Calculated properties

* Au segregated at the Σ9 (221)[1-10] symmetric tilt grain boundary in fcc Cu, one solute atom per 0.77 nm²: DFT (PBEsol) (remark: only its sign in r2SCAN was checked against measurements) Rice-Wang change in the work of separation per solute atom (negative if embrittling) (solute at its most stable site on either fracture surface) -0.38 eV
* Cl substituting for Ni at the metastable form of the coincidence interface of Si-terminated NiSi2(111) with N-terminated TiN(111), one solute atom per 0.88 nm², matched at 7:12 surface cells, rotated by 10.9°, TiN strained by -2.8% and -2.8%: RPBE (remark: the same calculation in r2SCAN missed its lab check; an idealized interface, with no sites tried inside the TiN; the clean interface may be only metastable; the fracture surfaces are metastable; a lower, rearranged form isn't counted; the conductor would break within itself first) Rice-Wang change in the work of separation per solute atom (negative if embrittling) (solute on the NiSi2 fracture surface) -1.17 eV
* C at the Σ11 (332)[1-10] symmetric tilt grain boundary in bcc Mo, one solute atom per 0.93 nm²: DFT (PBEsol) (remark: only its sign in r2SCAN was checked against measurements) Rice-Wang change in the work of separation per solute atom (negative if embrittling) (solute left where the cleavage finds it) 0.87 eV
* S at the fcc Ir Σ5 (310)[001] symmetric tilt GB, one solute atom per 0.94 nm²: RPBE (remark: only its sign in r2SCAN was checked against measurements) Rice-Wang change in the work of separation per solute atom (negative if embrittling) (solute at its most stable site on either fracture surface) -3.41 eV
* S at the Σ5 (001) twist grain boundary in fcc Rh, one solute atom per 0.72 nm²: DFT (PBEsol) (remark: only its sign in r2SCAN was checked against measurements) Rice-Wang change in the work of separation per solute atom (negative if embrittling) (solute at its most stable site on either fracture surface) -2.72 eV
* Sn at the (11-22)[1-100] symmetric tilt grain boundary in hcp Ru, one solute atom per 0.95 nm²: DFT (PBEsol) (remark: only its sign in r2SCAN was checked against measurements) Rice-Wang change in the work of separation per solute atom (negative if embrittling) (solute at its most stable site on either fracture surface) -2.38 eV
* S on the Ti site at the (113) twin boundary in C54 TiSi2, one solute atom per 0.72 nm², with a the shortest axis and c the longest: DFT (PBEsol) (remark: not checked against measurements; the fracture surfaces are metastable) Rice-Wang change in the work of separation per solute atom (negative if embrittling) (solute at its most stable site on either fracture surface) -2.59 eV
* interstitial C at the metastable form of the coincidence interface of RuAl(110) with O-terminated α-quartz SiO2(0001), one solute atom per 1.26 nm², matched at 10:6 surface cells, rotated by 0°, SiO2 strained by 1.1% and -1%: DFT (r2SCAN) (remark: this method missed its lab check; an idealized interface, with no sites tried inside the SiO2; the partner has distorted; the clean interface may be only metastable; the host has moments that may be an artifact; the interface was relaxed in a higher electronic state; the conductor would break within itself first; the fracture surfaces are metastable; the bare oxygen-rich face may have a lower form) Rice-Wang change in the work of separation per solute atom (negative if embrittling) (solute on the RuAl fracture surface) -0.17 eV, change in the work of separation per area (solute on the RuAl fracture surface) -0.02 J/m²
* NiAl (CsCl prototype), Σ5 (310)[001] symmetric tilt GB, Cl on Al site, one solute atom per 0.78 nm²: DFT (r2SCAN) (remark: not checked against measurements; a lower, rearranged form isn't counted; the host has moments that may be an artifact) Rice-Wang change in the work of separation per solute atom (negative if embrittling) (solute at its most stable site on either fracture surface) -3.17 eV, change in the work of separation per area (solute at its most stable site on either fracture surface) -0.65 J/m², free-surface segregation energy from a substitutional site in bulk NiAl (negative if bound) (solute at its most stable site on either fracture surface) -5.26 eV
* B at the Σ7 (321)[-111] symmetric tilt grain boundary in bcc W, one solute atom per 0.94 nm²: RPBE (remark: only its sign in r2SCAN was checked against measurements) Rice-Wang change in the work of separation per solute atom (negative if embrittling) (solute left where the cleavage finds it) 0.82 eV
* C at the metal/ceramic-type coincidence boundary joining Cu(111) to the Si-terminated (111) face of 3C-SiC, one solute atom per 0.72 nm², matched at 13:9 surface cells, rotated by 13.9°, SiC strained by -1.4% and -1.4%: DFT (PBEsol) (remark: the same calculation in r2SCAN missed its lab check; an idealized interface, with no sites tried inside the SiC; the conductor would break within itself first) Rice-Wang change in the work of separation per solute atom (negative if embrittling) (solute on the Cu fracture surface) -0.03 eV
* Ti-segregated Mo(110)/Ru(0001) coincidence interface, one solute atom per 1.05 nm², matched at 15:16 surface cells, rotated by 24.7°, Ru strained by 3% and 0.9%: RPBE (remark: the same calculation in r2SCAN missed its lab check; an idealized interface, with no sites tried inside the Ru) Rice-Wang change in the work of separation per solute atom (negative if embrittling) (solute on the Ru fracture surface) 0.24 eV
* nickel at the coincidence-lattice interface of copper (111) with the nitrogen-terminated (0001) face of WC-type TaN, one solute atom per 0.66 nm², matched at 4:3 surface cells, rotated by 30°, TaN strained by -0.6% and -0.6%: DFT (PBEsol) (remark: the same calculation in r2SCAN missed its lab check; an idealized interface, with no sites tried inside the TaN; the fracture surfaces are metastable) Rice-Wang change in the work of separation per solute atom (negative if embrittling) (solute on the TaN fracture surface) 0.11 eV
* S at the Rh(111)/TiN(001) coincidence interface, one solute atom per 1.00 nm², matched at 16:11 surface cells, rotated by 4.3°, TiN strained by 2.4% and -0.8%: DFT (r2SCAN) (remark: this method missed its lab check; an idealized interface, with no sites tried inside the TiN; the host has moments that may be an artifact) Rice-Wang change in the work of separation per solute atom (negative if embrittling) (solute on the Rh fracture surface) -2.33 eV, change in the work of separation per area (solute on the Rh fracture surface) -0.37 J/m²
* H at the coincidence interface of Al(111) with Ti-terminated TiN(111), one solute atom per 0.90 nm², matched at 13:12 surface cells, rotated by 16.1°, TiN strained by -1.7% and -1.7%: RPBE (remark: the same calculation in r2SCAN missed its lab check; an idealized interface, with no sites tried inside the TiN; the fracture surfaces are metastable; the conductor would break within itself first) Rice-Wang change in the work of separation per solute atom (negative if embrittling) (solute on the Al fracture surface) -0.19 eV
* IrAl (CsCl prototype), Σ3 (111)[1-10] symmetric tilt grain boundary, Cl on Ir site, solute concentration at the boundary of 1 atom/0.62 nm²: DFT (PBEsol) (remark: not checked against measurements; the fracture surfaces are metastable) Rice-Wang change in the work of separation per solute atom (negative if embrittling) (solute at its most stable site on either fracture surface) -4.24 eV
* substitutional Al on the Si sublattice at the Σ5 (310)/[001] STGB in fluorite CoSi2, one solute atom per 0.89 nm²: DFT (r2SCAN) (remark: not checked against measurements; the fracture surfaces are metastable; a lower, rearranged form isn't counted; the host has moments that may be an artifact) Rice-Wang change in the work of separation per solute atom (negative if embrittling) (solute at its most stable site on either fracture surface) -0.04 eV, change in the work of separation per area (solute at its most stable site on either fracture surface) -0.01 J/m², free-surface segregation energy from a substitutional site in bulk CoSi2 (negative if bound) (solute at its most stable site on either fracture surface) -0.66 eV
* N at the coincidence interface of Rh(111) with N-terminated wurtzite AlN(000-1), one solute atom per 0.75 nm², matched at 4:3 surface cells, rotated by 30°, AlN strained by -0.1% and -0.1%: DFT (PBEsol) (remark: the same calculation in r2SCAN missed its lab check; an idealized interface, with no sites tried inside the AlN) Rice-Wang change in the work of separation per solute atom (negative if embrittling) (solute on the Rh fracture surface) -1.93 eV
* Si in place of an interfacial Sc atom in the Al3Sc(111)/Ru(0001) coincidence cell, one solute atom per 0.87 nm², matched at 3:13 surface cells, rotated by 16.1°, Ru strained by 2.7% and 2.7%: DFT (PBEsol) (remark: the same calculation in r2SCAN missed its lab check; an idealized interface, with no sites tried inside the Ru; the conductor would break within itself first) Rice-Wang change in the work of separation per solute atom (negative if embrittling) (solute on the Al3Sc fracture surface) 0.81 eV
* P at the Ru/TiN coincidence phase boundary, (0001) plane of Ru against the N-terminated (111) plane of TiN, one solute atom per 1.01 nm², matched at 16:13 surface cells, rotated by 13.9°, TiN strained by 0.3% and 0.3%: RPBE (remark: the same calculation in r2SCAN missed its lab check; an idealized interface, with no sites tried inside the TiN) Rice-Wang change in the work of separation per solute atom (negative if embrittling) (solute on the TiN fracture surface) -1.02 eV
* Co replacing Cu at the (112)[1-10] STGB in θ-CuAl2, one solute atom per 0.83 nm²: RPBE (remark: not checked against measurements; the fracture surfaces are metastable) Rice-Wang change in the work of separation per solute atom (negative if embrittling) (solute at its most stable site on either fracture surface) 0.53 eV
* Co at the Cu/TiN coincidence phase boundary with (111) planes facing each other and Ti-terminated TiN, one solute atom per 0.66 nm², matched at 4:3 surface cells, rotated by 30°, TiN strained by -2.4% and -2.4%: DFT (r2SCAN) (remark: this method missed its lab check; an idealized interface, with no sites tried inside the TiN; the conductor would break within itself first) Rice-Wang change in the work of separation per solute atom (negative if embrittling) (solute on the Cu fracture surface) 0.22 eV, change in the work of separation per area (solute on the Cu fracture surface) 0.05 J/m²
* interstitial N at the coincidence interface of Si-terminated CoSi2(111) with bcc Ta(110), one solute atom per 1.22 nm², matched at 5:8 surface cells, rotated by 24.7°, Ta strained by 0.5% and -1.5%: DFT (PBEsol) (remark: the same calculation in r2SCAN missed its lab check; an idealized interface, with no sites tried inside the Ta; the conductor would break within itself first) Rice-Wang change in the work of separation per solute atom (negative if embrittling) (solute on the Ta fracture surface) -0.80 eV
* interstitial C at the (101) twin boundary in NiSi with the MnP structure, one solute atom per 1.01 nm²: DFT (PBEsol) (remark: not checked against measurements; the fracture surfaces are metastable) Rice-Wang change in the work of separation per solute atom (negative if embrittling) (solute at its most stable site on either fracture surface) -0.80 eV